In2Si2O7 (space group C2/m) was studied in SCAN, where its mean electron mass equals 0.37 m_e.